compound & symmetry & system & theory & remark & result \\
\hline
ZnRhF6 & R-3 & +0.8% biaxial strain in the (0001) plane & SevenNet-0 (machine-learned potential) & without LO-TO splitting & highest Γ-point phonon frequency 583 cm-1 \\
Ca2N2F & C2/c & -2% biaxial strain in the (001) plane & PET-OMat-S (machine-learned potential) & - & average volume per atom 15 Å³/atom \\
NaIn₂I₃ (sodium indium iodide) & Immm & -1.5% biaxial strain in the (010) plane & DFT-LDA & - & total energy per atom referenced to zero strain 3.057 meV/atom; average in-plane stress (σxx + σyy)/2 (tensile > 0) -0.965 GPa \\
Ge₇S₃Se₄ & R3m & - & DFT-LDA & doubtful: the gap is so narrow that the bands may be inverted & harmonic mean of the directional hole effective masses 0.181 m_0 \\
SnHfO₃ (tin hafnium oxide) & R-3c & - & HSE & doubtful: it includes the strain energy of another functional's geometry & ΔHf -2.4 eV per atom \\
MgBeC₄ (magnesium beryllium carbide) & Cmmm & - & SCAN & - & me* 0.41 m_0 \\
Lu₂TaNbO₈ (lutetium tantalum niobium oxide) & I-4 & - & r²SCAN & - & harmonic mean of the directional hole effective masses 2.045 m_0; frequency of the highest optical mode at Γ in the computed cell 816.1 cm-1 \\
Ge₃Si₁₁ & R3m & - & GGA-PBEsol & - & transverse elastic wave velocity in the polycrystal 4.433 km s⁻¹; Debye temperature ΘD from the average sound velocity 533.4 K \\
TaNbMoP₃ (tantalum niobium molybdenum phosphide) & R3 & - & DFT-LDA & - & electronic density of states near the Fermi level (within about 0.2 eV) 0.439 states/eV per atom \\
WRu2Ni & I4/mmm & on the lattice of WCo2Ni & DFT-LDA & - & net magnetic moment μ 0.0 μ_B/atom \\
Sc-Zr compound Sc₃Zr & I4/mmm & - & optB88-vdW & - & electronic density of states near the Fermi level (within about 0.4 eV) 1.575 states/eV per atom \\
HgGaAlTeS₂Se & P1 & - & GGA-PBEsol & - & ΔHf -0.6 eV per atom \\